DFT results

Compound; Space group; System; Theory; Maximum first-shell Mo–neighbour separation r_max [Å]; Volumetric strain [%]
wolframite-type NiMoO4; P2/c; at 20 GPa; DFT-HSE06; 2.088; -9.238